Relaxed structures from a DFT study of the reaction GeCl3* + H* → GeCl2* + HCl(g) (elimination from an adsorbed fragment; the group's Cl leaves with the other site's H) at two bonded surface atoms (Si-GeCl3 and Si-H) on otherwise H-covered Si(110)

They can include metastable forms, forms that only their symmetry keeps from distorting, and reference structures, such as a clean host or a free molecule. Many lattices were held, and may come from another functional. Learned potentials proposed many of the starting structures, and made any amorphous part.

A slab (3 Cl, 1 Ge, 23 H and 60 Si atoms), relaxed in r2SCAN+rVV10 with the first 24 atoms held:
87
Lattice="11.5311 0 0 0 10.8716 0 0 0 25" pbc="T T F"
H 0 0.499 6
H 3.844 0.499 6
H 7.687 0.499 6
H 1.922 3.578 6
H 5.766 3.578 6
H 9.609 3.578 6
H 0 5.934 6
H 3.844 5.934 6
H 7.687 5.934 6
H 1.922 9.014 6
H 5.766 9.014 6
H 9.609 9.014 6
Si 0 1.359 7.217
Si 3.844 1.359 7.217
Si 7.687 1.359 7.217
Si 1.922 2.718 7.217
Si 5.766 2.718 7.217
Si 9.609 2.718 7.217
Si 0 6.795 7.217
Si 3.844 6.795 7.217
Si 7.687 6.795 7.217
Si 1.922 8.154 7.217
Si 5.766 8.154 7.217
Si 9.609 8.154 7.217
Si 3.847 0 9.126
Si 7.684 -0.001 9.126
Si 1.923 4.079 9.125
Si 5.766 4.076 9.142
Si 9.607 4.078 9.126
Si 0 5.433 9.127
Si 3.845 5.433 9.124
Si 7.686 5.433 9.124
Si 1.923 9.514 9.127
Si 5.765 9.512 9.131
Si 9.607 9.513 9.127
Si -0.001 10.868 9.125
Si 0 1.363 11.035
Si 3.847 1.36 11.043
Si 7.683 1.36 11.043
Si 1.923 2.716 11.038
Si 9.608 2.715 11.039
Si -0.001 6.791 11.044
Si 3.845 6.793 11.037
Si 7.685 6.792 11.037
Si 1.921 8.15 11.041
Si 9.608 8.15 11.042
Si 5.765 2.721 11.079
Si 5.765 8.152 11.051
Si 1.914 9.521 12.95
Si 3.848 10.862 12.949
Si 11.529 0.01 12.95
Si 1.918 4.068 12.957
Si 5.765 4.104 13.011
Si 9.61 4.068 12.959
Si 3.828 5.441 12.958
Si 7.701 5.442 12.959
Si 11.529 5.433 12.964
Si 5.765 9.491 12.985
Si 9.613 9.521 12.951
Si 7.68 10.865 12.951
Si 3.817 1.336 14.872
Si 7.705 1.34 14.876
Si 11.527 1.362 14.869
Si 1.914 2.708 14.872
Si 5.759 2.66 14.893
Si 9.61 2.709 14.876
Si 0.001 6.81 14.867
Si 3.812 6.807 14.859
Si 7.718 6.807 14.861
Si 5.765 8.109 14.902
Si 1.911 8.164 14.858
Si 9.621 8.163 14.86
H 3.72 5.901 16.037
H 7.806 5.899 16.038
H 3.83 0.428 16.052
H 7.692 0.429 16.055
H 11.529 0.483 16.076
H 1.911 3.594 16.071
H 9.614 3.592 16.078
H 0.001 5.947 16.086
H 1.914 9.033 16.073
H 5.766 8.985 16.111
H 9.619 9.032 16.075
Ge 5.738 3.471 17.206
Cl 5.76 5.515 17.905
Cl 4.009 2.647 18.211
Cl 7.432 2.607 18.237

A slab (3 Cl, 1 Ge, 23 H and 60 Si atoms), relaxed in r2SCAN+rVV10 with the first 24 atoms held:
87
Lattice="11.5311 0 0 0 10.8716 0 0 0 25" pbc="T T F"
H 0 0.499 6
H 3.844 0.499 6
H 7.687 0.499 6
H 1.922 3.578 6
H 5.766 3.578 6
H 9.609 3.578 6
H 0 5.934 6
H 3.844 5.934 6
H 7.687 5.934 6
H 1.922 9.014 6
H 5.766 9.014 6
H 9.609 9.014 6
Si 0 1.359 7.217
Si 3.844 1.359 7.217
Si 7.687 1.359 7.217
Si 1.922 2.718 7.217
Si 5.766 2.718 7.217
Si 9.609 2.718 7.217
Si 0 6.795 7.217
Si 3.844 6.795 7.217
Si 7.687 6.795 7.217
Si 1.922 8.154 7.217
Si 5.766 8.154 7.217
Si 9.609 8.154 7.217
Si 0.002 0.002 9.124
Si 3.846 0.01 9.149
Si 7.682 0.002 9.122
Si 1.926 4.071 9.124
Si 5.762 4.07 9.141
Si 9.608 4.076 9.126
Si 0.001 5.426 9.121
Si 3.844 5.431 9.126
Si 7.685 5.431 9.128
Si 1.925 9.519 9.126
Si 5.762 9.517 9.127
Si 9.61 9.525 9.119
Si 0.001 1.355 11.043
Si 7.687 1.361 11.035
Si 1.923 2.711 11.039
Si 9.611 2.715 11.041
Si 3.842 6.797 11.036
Si 7.696 6.815 11.026
Si 11.526 6.79 11.028
Si 1.914 8.142 11.027
Si 5.761 8.154 11.04
Si 9.618 8.159 11.023
Si 3.843 1.35 11.104
Si 5.767 2.723 11.084
Si 1.916 4.091 12.931
Si 7.693 10.841 12.92
Si 9.614 4.08 12.954
Si 5.801 4.177 12.958
Si 11.528 5.444 12.951
Si 3.833 5.46 12.964
Si 7.73 5.489 12.955
Si 1.888 9.463 12.962
Si 5.766 9.49 12.973
Si 9.614 9.492 12.952
Si 3.81 10.794 13.011
Si 11.526 10.86 12.955
Si 5.793 2.681 14.747
Si 7.704 1.327 14.814
Si 3.828 1.402 14.844
Si 1.899 2.738 14.835
Si 0.001 1.359 14.859
Si 9.604 2.702 14.854
Si 3.841 6.803 14.888
Si 7.699 6.816 14.889
Si 11.521 6.781 14.879
Si 1.905 8.122 14.886
Si 5.768 8.141 14.892
Si 9.62 8.15 14.883
H 7.679 0.452 16.017
H 1.867 3.624 16.03
H 0.012 0.501 16.079
H 9.578 3.556 16.079
H 3.853 5.899 16.077
H 7.696 5.902 16.072
H 11.505 5.893 16.079
H 1.891 9.024 16.075
H 5.762 9.037 16.089
H 9.641 9.043 16.08
Ge 4.9 2.206 16.913
H 2.866 0.347 17.382
Cl 3.761 3.544 18.167
Cl 6.026 0.989 18.299
Cl 2.142 10.829 18.377

A slab (3 Cl, 1 Ge, 23 H and 60 Si atoms), relaxed in r2SCAN+rVV10 with the first 24 atoms held:
87
Lattice="11.5311 0 0 0 10.8716 0 0 0 25" pbc="T T F"
H 0 0.499 6
H 3.844 0.499 6
H 7.687 0.499 6
H 1.922 3.578 6
H 5.766 3.578 6
H 9.609 3.578 6
H 0 5.934 6
H 3.844 5.934 6
H 7.687 5.934 6
H 1.922 9.014 6
H 5.766 9.014 6
H 9.609 9.014 6
Si 0 1.359 7.217
Si 3.844 1.359 7.217
Si 7.687 1.359 7.217
Si 1.922 2.718 7.217
Si 5.766 2.718 7.217
Si 9.609 2.718 7.217
Si 0 6.795 7.217
Si 3.844 6.795 7.217
Si 7.687 6.795 7.217
Si 1.922 8.154 7.217
Si 5.766 8.154 7.217
Si 9.609 8.154 7.217
Si 3.846 0.002 9.125
Si 7.684 0.002 9.127
Si 1.921 4.08 9.124
Si 5.766 4.074 9.146
Si 9.609 4.079 9.123
Si -0.001 5.433 9.125
Si 3.845 5.432 9.127
Si 7.686 5.432 9.128
Si 1.924 9.514 9.128
Si 5.765 9.513 9.127
Si 9.606 9.514 9.128
Si 0 10.869 9.126
Si 0 1.365 11.038
Si 3.841 1.368 11.037
Si 7.689 1.368 11.041
Si 1.92 2.725 11.041
Si 9.61 2.723 11.039
Si 3.848 6.786 11.044
Si 7.682 6.785 11.046
Si 11.529 6.789 11.041
Si 1.922 8.141 11.036
Si 5.766 8.149 11.04
Si 9.606 8.142 11.037
Si 5.765 2.724 11.089
Si 1.912 9.503 12.946
Si 5.766 9.516 12.948
Si 9.617 9.503 12.949
Si 0 10.867 12.944
Si 3.834 10.856 12.926
Si 7.697 10.858 12.934
Si 1.919 4.079 12.962
Si 5.764 4.096 13.037
Si 9.612 4.078 12.959
Si 0 5.44 12.965
Si 3.835 5.447 12.979
Si 7.695 5.444 12.982
Si 3.801 1.312 14.851
Si 7.729 1.32 14.86
Si 0 1.35 14.855
Si 5.762 2.604 14.895
Si 1.913 2.701 14.86
Si 9.622 2.705 14.859
Si 3.84 6.838 14.868
Si 7.687 6.835 14.872
Si 11.53 6.808 14.876
Si 1.911 8.161 14.869
Si 5.764 8.173 14.867
Si 9.616 8.159 14.872
H 3.772 0.416 16.041
H 7.752 0.433 16.057
H 11.529 0.48 16.069
H 1.915 3.559 16.08
H 9.637 3.574 16.07
H 0.001 5.937 16.09
H 3.843 5.963 16.073
H 7.677 5.964 16.081
H 1.906 9.046 16.072
H 9.621 9.044 16.076
H 5.764 9.059 16.07
Ge 5.768 3.167 17.254
Cl 7.526 4.085 18.1
Cl 4.107 4.22 18.135
Cl 5.701 1.229 18.221

A slab (3 Cl, 1 Ge, 23 H and 60 Si atoms), relaxed in r2SCAN+rVV10 with the first 24 atoms held:
87
Lattice="11.5311 0 0 0 10.8716 0 0 0 25" pbc="T T F"
H 0 0.499 6
H 3.844 0.499 6
H 7.687 0.499 6
H 1.922 3.578 6
H 5.766 3.578 6
H 9.609 3.578 6
H 0 5.934 6
H 3.844 5.934 6
H 7.687 5.934 6
H 1.922 9.014 6
H 5.766 9.014 6
H 9.609 9.014 6
Si 0 1.359 7.217
Si 3.844 1.359 7.217
Si 7.687 1.359 7.217
Si 1.922 2.718 7.217
Si 5.766 2.718 7.217
Si 9.609 2.718 7.217
Si 0 6.795 7.217
Si 3.844 6.795 7.217
Si 7.687 6.795 7.217
Si 1.922 8.154 7.217
Si 5.766 8.154 7.217
Si 9.609 8.154 7.217
Si 0.002 0.002 9.126
Si 3.847 0.008 9.143
Si 7.683 0.005 9.124
Si 1.925 4.073 9.122
Si 5.762 4.068 9.146
Si 9.607 4.074 9.125
Si 3.845 5.43 9.128
Si 7.685 5.429 9.128
Si 11.53 5.424 9.119
Si 1.924 9.518 9.126
Si 5.764 9.517 9.125
Si 9.609 9.524 9.121
Si 0.001 1.359 11.044
Si 7.686 1.365 11.039
Si 1.924 2.716 11.038
Si 9.611 2.718 11.043
Si 3.844 6.793 11.04
Si 7.695 6.806 11.031
Si 11.522 6.786 11.026
Si 1.911 8.132 11.021
Si 5.764 8.148 11.032
Si 9.615 8.156 11.025
Si 3.843 1.354 11.088
Si 5.766 2.728 11.098
Si 1.924 4.099 12.929
Si 1.881 9.453 12.95
Si 7.69 10.847 12.923
Si 9.616 4.083 12.957
Si 5.796 4.167 12.992
Si 0 5.447 12.955
Si 3.839 5.472 12.984
Si 7.725 5.483 12.966
Si 5.77 9.485 12.957
Si 9.612 9.496 12.951
Si 3.805 10.774 12.965
Si 11.526 10.861 12.954
Si 7.701 1.331 14.823
Si 3.819 1.372 14.783
Si 1.909 2.733 14.822
Si 5.775 2.668 14.797
Si 0.004 1.365 14.857
Si 9.604 2.703 14.855
Si 3.842 6.822 14.912
Si 7.699 6.822 14.892
Si 11.524 6.792 14.881
Si 1.905 8.139 14.892
Si 5.773 8.154 14.887
Si 9.62 8.156 14.881
H 7.708 0.45 16.023
H 1.912 3.611 16.023
H 0.028 0.511 16.082
H 9.584 3.556 16.081
H 3.853 5.914 16.098
H 7.696 5.923 16.086
H 11.507 5.904 16.082
H 1.874 9.069 16.058
H 5.799 9.08 16.057
H 9.642 9.05 16.077
Ge 4.778 1.998 16.905
Cl 5.922 0.684 18.236
Cl 3.614 3.19 18.283
H 4.582 9.598 18.392
Cl 3.9 8.506 18.482

A slab (2 Cl, 1 Ge, 22 H and 60 Si atoms), relaxed in r2SCAN+rVV10 with the first 24 atoms held:
85
Lattice="11.5311 0 0 0 10.8716 0 0 0 25" pbc="T T F"
H 0 0.499 6
H 3.844 0.499 6
H 7.687 0.499 6
H 1.922 3.578 6
H 5.766 3.578 6
H 9.609 3.578 6
H 0 5.934 6
H 3.844 5.934 6
H 7.687 5.934 6
H 1.922 9.014 6
H 5.766 9.014 6
H 9.609 9.014 6
Si 0 1.359 7.217
Si 3.844 1.359 7.217
Si 7.687 1.359 7.217
Si 1.922 2.718 7.217
Si 5.766 2.718 7.217
Si 9.609 2.718 7.217
Si 0 6.795 7.217
Si 3.844 6.795 7.217
Si 7.687 6.795 7.217
Si 1.922 8.154 7.217
Si 5.766 8.154 7.217
Si 9.609 8.154 7.217
Si 0.002 0.001 9.125
Si 3.847 0.008 9.144
Si 7.683 0.003 9.122
Si 1.926 4.073 9.122
Si 5.763 4.068 9.145
Si 9.607 4.074 9.125
Si -0.001 5.423 9.119
Si 3.846 5.431 9.126
Si 7.685 5.43 9.127
Si 1.925 9.518 9.127
Si 5.763 9.517 9.126
Si 9.61 9.523 9.12
Si 0 1.357 11.043
Si 7.686 1.362 11.036
Si 1.923 2.713 11.036
Si 9.61 2.717 11.042
Si 3.846 6.794 11.037
Si 7.697 6.81 11.027
Si 11.524 6.787 11.025
Si 1.913 8.135 11.025
Si 5.765 8.151 11.037
Si 9.618 8.157 11.025
Si 3.843 1.352 11.091
Si 5.767 2.725 11.093
Si 1.919 4.093 12.928
Si 7.692 10.851 12.926
Si 9.615 4.083 12.956
Si 5.802 4.162 12.985
Si 11.53 5.447 12.952
Si 3.84 5.456 12.967
Si 7.725 5.485 12.958
Si 1.885 9.459 12.956
Si 5.772 9.488 12.966
Si 9.612 9.498 12.951
Si 3.81 10.781 12.977
Si 11.527 10.862 12.955
Si 7.701 1.338 14.823
Si 3.834 1.389 14.789
Si 1.913 2.732 14.824
Si 5.785 2.689 14.806
Si 0.006 1.366 14.856
Si 9.607 2.705 14.855
Si 3.842 6.804 14.889
Si 7.7 6.818 14.888
Si 11.522 6.79 14.88
Si 1.91 8.127 14.887
Si 5.768 8.143 14.889
Si 9.619 8.157 14.879
H 7.708 0.454 16.021
H 1.911 3.614 16.023
H 0.022 0.51 16.08
H 9.59 3.561 16.079
H 3.847 5.907 16.084
H 7.703 5.91 16.076
H 11.502 5.9 16.079
H 1.907 9.037 16.074
H 5.764 9.043 16.082
H 9.639 9.049 16.077
Ge 4.801 2.018 16.915
Cl 5.965 0.771 18.248
Cl 3.656 3.274 18.258
